DFT results

When GaP3N6 [P-1] is calculated with r2SCAN+rVV10, the net magnetic moment is 0.0 μB per atom.